First-principles data

At the PBE+D3(BJ) level, BaO [P4/nmm] shows a hole eff. mass (directional harmonic avg.) of 1.740 m0.
At the MACE-MPA-0+D3(BJ) (machine-learned potential) level, KScSn2O6 [Amm2] shows a min. optical phonon freq. at Γ (imag. as negative) of 51.44 cm⁻¹.